First-principles data

We ran DFT (r2SCAN) on an orthorhombic Ac1 S4 Y2(131) slab (Cmcm, #63) and found that its E_surf is 0.76 J m-2.

We ran DFT (r2SCAN) on a trigonal Bi1 Ga1 O6 Te1(11-22) slab (P312, #149) and found that its E_surf is 0.93 J m-2.

When a monoclinic Mg30 Si1 Te32(11-1) slab (Cm, #8) is calculated with r²SCAN+rVV10 (remark: may be polar), the E_surf is 0.47 J m-2.

We ran DFT-PBEsol on a hexagonal C1 Ta2 Zn3 Zr3(21-30) slab (P63/mcm, #193) and found that its E_surf is 2.10 J m-2.

When a beta-PdZn(110) slab (P4/mmm, #123) is calculated with DFT (r2SCAN), the E_surf is 1.50 J m-2.

We ran DFT (r2SCAN) on a cubic Hg1 Nb1 O3(310) slab (Pm-3m, #221) (remark: perhaps lowered by a distortion) and found that its E_surf is 0.27 J m-2.

We ran DFT (r2SCAN) on a triclinic Bi8 In3 Ir1 O28 Sb1 Ta3(100) slab (P1, #1) (remark: may be polar) and found that its E_surf is 0.95 J m-2.

We ran DFT (r2SCAN) on a hexagonal Ir3 Os3 Re1(12-31) slab (P63/m, #176) and found that its E_surf is 3.37 J m-2.

We ran DFT (r2SCAN) on an orthorhombic Cs8 H1 N21 O1(101) slab (Pmm2, #25) and found that its E_surf is 0.14 J m-2.

We ran DFT (r2SCAN) on a tetragonal Co3 Ga2 Sb1(001) slab (P4/nmm, #129) and found that its E_surf is 0.16 J m-2.

We ran DFT (r2SCAN) on the (100) surface of KGd(CO3)2 (Pmc21) and found that its E_surf is 0.59 J m-2.

We ran DFT (r2SCAN) on an orthorhombic Ir2 Nb3 Pt6 W1(010) slab (Pmm2, #25) and found that its E_surf is 2.43 J m-2.

We ran DFT (r2SCAN) on a cubic In1 Pt4 Sm1(331) slab (F-43m, #216) and found that its E_surf is 1.43 J m-2.

When the (101) surface of Ta3Ir4Al2Sb3 (P-42m) is calculated with r²SCAN+rVV10, the E_surf is 2.13 J m-2.

We ran DFT (r2SCAN) on the (10-10) surface of BaSrCaMgSi2O8 (P3m1) and found that its E_surf is 1.19 J m-2.

When the (112) surface of Ho16Ga31Sb (Cm) is calculated with DFT (r2SCAN), the E_surf is 1.09 J m-2.